Within r²SCAN + T-matrix and Boltzmann transport, a vanadium-on-Ga substitution in cubic AsGa (neutral defect with 2 unpaired electrons, concentration 1 × 10²⁰ cm⁻³) (remark: this method missed its lab check; leaves out scattering by the defect's spin or reorientation) is found to have a κph at T = 200 K of 49.6 W/(m·K), a κph at T = 400 K of 25.5 W/(m·K) and a κph at T = 600 K of 16.8 W/(m·K). Ta_C in 3C-CSi (F-43m, cubic) (1×10²⁰ cm⁻³ defects in the +1 charge state, Ta displaced from the lattice site on relaxation, without phonon–carrier scattering) was studied in r²SCAN + T-matrix and Boltzmann transport (remark: this method missed its lab check on dopants that give free carriers; the defect's scattering is probably a little low; may not be converged in the phonon mesh), where its κph at T = 200 K equals 157 W/(m·K), its κph at T = 400 K equals 112 W/(m·K) and its κph at T = 600 K equals 88.6 W/(m·K). Within r²SCAN + T-matrix and Boltzmann transport, Rh on In's site in bixbyite In2O3 (Ia-3) (S6-symmetric In site, neutral, 1e20 defects/cm³) (remark: this method missed its lab check) is found to have a κph at T = 200 K of 22.1 W/(m·K), a κph at T = 400 K of 9.42 W/(m·K) and a κph at T = 600 K of 6.24 W/(m·K). W_Al in zinc-blende AlAs (F-43m, cubic) (defect conc. 1E20/cm3, q = +1, 2 unpaired e⁻, excl. free-carrier scattering) was studied in r²SCAN + T-matrix and Boltzmann transport (remark: this method missed its lab check on dopants that give free carriers; the defect's scattering is probably a little low; leaves out scattering by the defect's spin or reorientation), where its κph at T = 200 K equals 40.0 W/(m·K), its κph at T = 400 K equals 25.0 W/(m·K) and its κph at T = 600 K equals 18.5 W/(m·K). As_Ge in diamond-cubic Ge (q = +1, n_def = 1 × 10²⁰ cm⁻³, no scattering by free carriers) was studied in r²SCAN + T-matrix and Boltzmann transport (remark: this method missed its lab check on dopants that give free carriers), where its κph at T = 200 K equals 90.0 W/(m·K), its κph at T = 400 K equals 42.6 W/(m·K) and its κph at T = 600 K equals 27.4 W/(m·K). Nb_Ga in β-Ga2O3 (C2/m, monoclinic) (Ga_oct site, charge state +2, n_def = 1 × 10²⁰ cm⁻³, scattering by free carriers not included, isotropic average) was studied in PBEsol (partly with r²SCAN force constants) + T-matrix and Boltzmann transport (remark: the same calculation in r2SCAN missed its lab check on dopants that give free carriers; the defect's scattering is probably a little low), where its κph at T = 200 K equals 20.5 W/(m·K), its κph at T = 400 K equals 10.4 W/(m·K) and its κph at T = 600 K equals 7.06 W/(m·K). Within PBEsol (partly with r²SCAN force constants) + T-matrix and Boltzmann transport, Zn_i in zinc-blende GeSi (ordered cell, neutral defect density 1e20 cm⁻³) (remark: the same calculation in r2SCAN missed its lab check; from a small supercell, whose images affect the defect strongly; the real, disordered material conducts heat much less well) is found to have a κph at T = 200 K of 66.0 W/(m·K), a κph at T = 400 K of 37.0 W/(m·K) and a κph at T = 600 K of 26.8 W/(m·K). F_O in tetragonal rutile O2Sn (direction-averaged, q = +1, n_def = 1e20 cm⁻³, carrier-phonon scattering not included) was studied in HSE06 (partly with r²SCAN force constants) + T-matrix and Boltzmann transport (remark: the same calculation in r2SCAN missed its lab check on dopants that give free carriers; the defect's scattering is probably a little low), where its κph at T = 200 K equals 70.2 W/(m·K), its κph at T = 400 K equals 31.4 W/(m·K) and its κph at T = 600 K equals 20.1 W/(m·K). Na on Zn's site in wurtzite ZnO (P63mc) (charge -1, no free-carrier scattering, 1e20 defects/cm³, averaged over directions) was studied in PBEsol (partly with r²SCAN force constants) + T-matrix and Boltzmann transport (remark: the same calculation in r2SCAN missed its lab check on dopants that give free carriers; the defect's scattering is probably a little low), where its κph at T = 200 K equals 60.5 W/(m·K), its κph at T = 400 K equals 27.9 W/(m·K) and its κph at T = 600 K equals 17.2 W/(m·K). Within PBEsol (partly with r²SCAN force constants) + T-matrix and Boltzmann transport, Cr_B in zinc-blende BP (F-43m, cubic) (defect conc. 1E20/cm3, q = +1, 2 unpaired e⁻, excl. free-carrier scattering) (remark: the same calculation in r2SCAN missed its lab check on dopants that give free carriers; leaves out scattering by the defect's spin or reorientation; from a small supercell, whose images affect the defect strongly) is found to have a κph at T = 200 K of 230 W/(m·K), a κph at T = 400 K of 113 W/(m·K) and a κph at T = 600 K of 81.8 W/(m·K). Within PBEsol (partly with r²SCAN force constants) + T-matrix and Boltzmann transport, Zr_Al in wurtzite AlN (P63mc, hexagonal) (direction-averaged, q = +1, n_def = 1e20 cm⁻³, carrier-phonon scattering not included) (remark: the same calculation in r2SCAN missed its lab check on dopants that give free carriers; the defect's scattering is probably a little low) is found to have a κph at T = 200 K of 178 W/(m·K), a κph at T = 400 K of 102 W/(m·K) and a κph at T = 600 K of 73.2 W/(m·K). A vanadium-on-Zn substitution in GaInO4Zn (R3m, rhombohedral) (ordered structure, charge state +3, phonon-carrier scattering neglected, defect concentration 1×10²⁰ cm⁻³, directionally averaged) was studied in r²SCAN + T-matrix and Boltzmann transport (remark: this method missed its lab check on dopants that give free carriers; the defect's scattering is probably a little low; the real, disordered material conducts heat much less well), where its κph at T = 200 K equals 26.0 W/(m·K), its κph at T = 400 K equals 12.8 W/(m·K) and its κph at T = 600 K equals 8.76 W/(m·K). Within HSE06 (partly with r²SCAN force constants) + T-matrix and Boltzmann transport, F on P's site in zinc-blende AlP (F-43m) (neutral, F relaxed off the site, like an interstitial beside a vacancy, 1e20 defects/cm³) (remark: the same calculation in r2SCAN missed its lab check) is found to have a κph at T = 200 K of 60.2 W/(m·K), a κph at T = 400 K of 34.5 W/(m·K) and a κph at T = 600 K of 25.3 W/(m·K). Within PBEsol (partly with r²SCAN force constants) + T-matrix and Boltzmann transport, Fe_i in beta-N4Si3 (isotropic average, defect density 1e20 cm-3, +1 charge state, 3 unpaired spins, electron-phonon scattering not included) (remark: the same calculation in r2SCAN missed its lab check on dopants that give free carriers; the defect's scattering is probably a little low; leaves out scattering by the defect's spin or reorientation; this method makes the pure crystal's conductivity far too high) is found to have a κph at T = 200 K of 175 W/(m·K), a κph at T = 400 K of 83.5 W/(m·K) and a κph at T = 600 K of 53.9 W/(m·K). Within PBEsol (partly with r²SCAN force constants) + T-matrix and Boltzmann transport, Ti_B in cubic AsB (neutral charge state, 1 unpaired electron, off-site Ti, resembling a vacancy–interstitial pair, defect concentration 1 × 10²⁰ cm⁻³) (remark: the same calculation in r2SCAN missed its lab check; leaves out scattering by the defect's spin or reorientation; rough, as its electronic state depends on the k-points; sensitive to a small gap between the defect's levels) is found to have a κph at T = 200 K of 104 W/(m·K), a κph at T = 400 K of 64.0 W/(m·K) and a κph at T = 600 K of 50.8 W/(m·K). Fe_i in rock-salt MgO (defect conc. 1E20/cm3, q = +2, 4 unpaired e⁻, excl. free-carrier scattering) was studied in PBEsol (partly with r²SCAN force constants) + T-matrix and Boltzmann transport (remark: the same calculation in r2SCAN missed its lab check on dopants that give free carriers; the defect's scattering is probably a little low; leaves out scattering by the defect's spin or reorientation), where its κph at T = 200 K equals 40.3 W/(m·K), its κph at T = 400 K equals 25.3 W/(m·K) and its κph at T = 600 K equals 17.9 W/(m·K). Within r²SCAN + T-matrix and Boltzmann transport, interstitial Na in alpha-Al2O3 (R-3c) (charge +1, no free-carrier scattering, 1e20 defects/cm³, averaged over directions) (remark: this method missed its lab check on dopants that give free carriers; the defect's scattering is probably a little low) is found to have a κph at T = 200 K of 62.0 W/(m·K), a κph at T = 400 K of 24.3 W/(m·K) and a κph at T = 600 K of 15.9 W/(m·K). Within HSE06 (partly with r²SCAN force constants) + T-matrix and Boltzmann transport, a vacant N lattice site in hexagonal GaN (direction-averaged, q = +1, n_def = 1e20 cm⁻³, carrier-phonon scattering not included) (remark: the same calculation in r2SCAN missed its lab check on dopants that give free carriers; the defect's scattering is probably a little low; a lower structure may have been missed; this charge state may not be the stable one) is found to have a κph at T = 200 K of 142 W/(m·K), a κph at T = 400 K of 77.4 W/(m·K) and a κph at T = 600 K of 56.1 W/(m·K). N_Si in Si-I (q = +1, n_def = 1 × 10²⁰ cm⁻³, no scattering by free carriers) was studied in HSE06 (partly with r²SCAN force constants) + T-matrix and Boltzmann transport (remark: the same calculation in r2SCAN missed its lab check on dopants that give free carriers), where its κph at T = 200 K equals 217 W/(m·K), its κph at T = 400 K equals 93.8 W/(m·K) and its κph at T = 600 K equals 61.1 W/(m·K). Within HSE06 (partly with r²SCAN force constants) + T-matrix and Boltzmann transport, Mg_In in cubic AsIn (F-43m, cubic) (q = -1, n_def = 1 × 10²⁰ cm⁻³, no scattering by free carriers) (remark: the same calculation in r2SCAN missed its lab check on dopants that give free carriers; the defect's scattering is probably a little low; the change in the bonds probably reaches beyond the atoms calculated) is found to have a κph at T = 200 K of 28.5 W/(m·K), a κph at T = 400 K of 14.9 W/(m·K) and a κph at T = 600 K of 9.70 W/(m·K). Within HSE06 (partly with r²SCAN force constants) + T-matrix and Boltzmann transport, interstitial Si in C (Fd-3m) (charge -1, 1 unpaired electron, no free-carrier scattering, 1e20 defects/cm³) (remark: the same calculation in r2SCAN missed its lab check on dopants that give free carriers; leaves out scattering by the defect's spin or reorientation; from a small supercell, whose images affect the defect strongly) is found to have a κph at T = 200 K of 1130 W/(m·K), a κph at T = 400 K of 483 W/(m·K) and a κph at T = 600 K of 404 W/(m·K). As on Ga's site in zinc-blende GaP (F-43m) (neutral, 1e20 defects/cm³) was studied in r²SCAN + T-matrix and Boltzmann transport (remark: this method missed its lab check), where its κph at T = 200 K equals 37.8 W/(m·K), its κph at T = 400 K equals 21.8 W/(m·K) and its κph at T = 600 K equals 15.8 W/(m·K). Within PBEsol (partly with r²SCAN force constants) + T-matrix and Boltzmann transport, B on Hf's site in monoclinic HfO2 (P21/c) (charge -1, B relaxed off the site, like an interstitial beside a vacancy, no free-carrier scattering, 1e20 defects/cm³, averaged over directions) (remark: the same calculation in r2SCAN missed its lab check on dopants that give free carriers; the defect's scattering is probably a little low; the host's anharmonic force constants fit less well than usual) is found to have a κph at T = 200 K of 13.9 W/(m·K), a κph at T = 400 K of 7.70 W/(m·K) and a κph at T = 600 K of 5.52 W/(m·K). Within r²SCAN + T-matrix and Boltzmann transport, Y_B in cubic BN (charge state 0, 1×10²⁰ defects per cm³) (remark: this method missed its lab check) is found to have a κph at T = 200 K of 324 W/(m·K), a κph at T = 400 K of 251 W/(m·K) and a κph at T = 600 K of 223 W/(m·K).